substitutional As on Si sites at the Σ11 (113)[1-10] symmetric tilt grain boundary of fluorite-type NiSi2, substitutional at the most open Si site, one solute per 0.72 nm² by r2SCAN meta-GGA (remark: not checked against measurements) => energy change on moving the solute from a substitutional site in bulk NiSi2 to the segregation site -0.58 eV
S substituting for Si at the metastable form of the coincidence interface of Si-terminated NiSi2(111) with O-terminated α-quartz SiO2(0001), solute on an Si site 0.7 Å from the interface, one per 0.88 nm², 7:4 cell match, 19.1° rotation, SiO2 strain 2.4% and 2.4% by r2SCAN meta-GGA (remark: not checked against measurements; an idealized interface, with no sites tried inside the SiO2; the partner has distorted; the clean interface may be only metastable; the two sides sheared, so it depends on the coverage; the solute relaxes over 1 Å off that site) => energy change on moving the solute from a substitutional site in bulk NiSi2 to the segregation site -1.89 eV
Ni substituting for Si at the coincidence interface of Si-terminated NiSi2(111) with Ti-terminated TiN(111), one antisite atom per 0.88 nm², matched at 7:12 surface cells, rotated by 10.9°, TiN strained by -2.8% and -2.8% by RPBE (remark: not checked against measurements; an idealized interface, with no sites tried inside the TiN) => segregation energy at the most stable site, relative to a substitutional site in bulk NiSi2 (negative = favorable segregation) 0.12 eV